First-principles data

When Rb3Tl2I5 (space group C2/m) is calculated with r2SCAN shifted to the HSE06 gap+SOC, the zero-frequency electronic refractive index is 1.97, the ε_inf is 3.87, the refractive index at 589 nm is 2.07, the long-wavelength birefringence is 0.034, the birefringence value (Δn) at λ = 589 nm is 0.054 and the constringence is 12. We ran r²SCAN on Nb₅Rh₂Ta₄ (space group C2/m) and found that its tantalum 5d occupation number per atom is 3.9, its E_F-referenced center of mass of the occupied Ta 5d partial DOS is -2.19 eV, its niobium 4d occupation number per atom is 4.2, its E_F-referenced center of mass of the occupied Nb 4d partial DOS is -2.09 eV, its rhodium 4d occupation number per atom is 8.2 and its E_F-referenced center of mass of the occupied Rh 4d partial DOS is -3.39 eV. When Ba₃OS₂ (space group P3̄m1) is calculated with r2SCAN+rVV10, the E_f is -2.5 eV per atom. When C4H16Cl2CuN4O8 (space group P-1) is calculated with r2SCAN+rVV10 shifted to the HSE06 gap, the refractive index for 589 nm light polarised at an angle of 55° to the b-axis is 1.57, the RI at 589 nm (vibration direction 33° from a) is 1.58 and the principal index of refraction at λ = 589 nm with vibration direction 51° from c is 1.60. We ran r2SCAN+rVV10 on BaS₄SnZn (space group Fdd2) and found that its barium 5p occupation number per atom is 6.0, its occupied Ba 5p band centre relative to the VBM is -11.57 eV, its zinc 3d occupation number per atom is 10, its occupied Zn 3d band centre relative to the VBM is -5.66 eV, its tin 5s occupation number per atom is 1.2 and its occupied Sn 5s band centre relative to the VBM is -8.00 eV. We ran r²SCAN on CaNi₂P₂ (space group P4/nmm) and found that its stiffness coefficient c11 is 191 GPa, its stiffness coefficient c12 is 79.8 GPa, its stiffness coefficient c13 is 95.4 GPa, its stiffness coefficient c33 is 211 GPa, its stiffness coefficient c44 is 66.0 GPa and its stiffness coefficient c66 is 43.9 GPa. We ran r2SCAN shifted to the HSE06 gap on BaMgS₃Zn (space group Cmcm) and found that its direct optical absorption onset E_onset at 1 μm⁻¹ is 3.95 eV, its calculated offset of the absorption onset above the band gap is 0.78 eV, its direct optical absorption onset E_onset at 10 μm⁻¹ is 4.72 eV, its α at 589 nm (direct transitions only) is 0.00 per μm and its ideal PCE at 0.5 μm absorber thickness (direct transitions only) is 0.3 %. When Cs₃Nd₂ScTe₆ (space group C2/m) is calculated with r2SCAN+rVV10 shifted to the HSE06 gap, the zero-frequency electronic refractive index is 2.53, the ε_inf is 6.40, the refractive index at 589 nm is 2.93, the long-wavelength birefringence is 0.151, the birefringence value (Δn) at λ = 589 nm is 0.335 and the direct optical absorption onset E_onset at 1 μm⁻¹ is 2.50 eV. When NSc₆Zr₂ (space group C2/c) is calculated with r²SCAN, the bare plasma frequency ω_pl is 1.22 eV, the root mean square (RMS) electron velocity on the Fermi surface is 1.34 ×10⁵ m/s, the interconnect figure of merit ρλ is 49.8 ×10⁻¹⁶ Ω m², the smallest principal plasma frequency is 0.90 eV, the maximum plasma frequency is 1.37 eV and the product of bulk resistivity and mean free path (ρ_0λ) along the optimal axis is 40.8 ×10⁻¹⁶ Ω m². We ran r²SCAN on Au₂MgZn₄ (space group P4₂/mnm) and found that its mean atomic volume is 17 Å^3/atom. We ran r²SCAN on BaGdNbO₆Sr (space group P1̄) and found that its first-neighbor distance r(Nb–O) is 1.99 Å, its first-neighbor distance r(Gd–O) is 2.27 Å, its first-neighbor distance r(Sr–O) is 2.56 Å and its first-neighbor distance r(Ba–O) is 2.71 Å. We ran r2SCAN+rVV10 on Ag₂Br₈KRu (space group P1̄) and found that its magnetic moment is 0.0 Bohr magnetons per atom.